First-principles data

Formula & Symmetry & Case & experiment & Method & Remark & Result \\
\hline
Sr2PdLiAs2 & Pmmn & - & - & r2SCAN meta-GGA & doubtful: it includes the strain energy of another functional's geometry & E_form -1.10 eV per atom \\
Co₂Ga₂Sn & P-3m1 & - & - & HSE12 & without LO-TO splitting & ω_max(Γ) 271 cm-1 \\
stannite Cu₂HgGeS₄ & - & -2% (110) biaxial strain & unstrained Cu2HgGeS4 (high-temperature orthorhombic, Pmn21): band gap 1.6 eV & HSE06 hybrid DFT & - & calculated Eg (direct) 1.151 eV; strain energy 6.778 meV atom⁻¹; half-trace of the in-plane stress tensor (compression negative) -2.730 GPa \\
W₃TiS₆Te₂ & Imm2 & - & - & r2SCAN meta-GGA & - & density of states within about 0.4 eV of the Fermi energy 0.335 states/eV per atom \\
CuS & P2₁/c & in the AuS lattice & - & DFT-LDA & - & density of states within about 0.4 eV of the Fermi energy 0.550 states/eV per atom \\
PbSnTe₂ & P-1 & P-1 ordering & - & DFT-LDA & doubtful: it includes the strain energy of another functional's geometry & E − E(Amm2 ordering) 0.320 meV atom⁻¹ \\
Co4ZnGa3 & R-3m & - & - & HSE06 hybrid DFT & - & calculated band gap 0.00 eV \\
Ge4Sn2Te3Se3 & C2/m & - & - & BEEF-vdW & - & mean atomic volume 28.6 Å³ per atom \\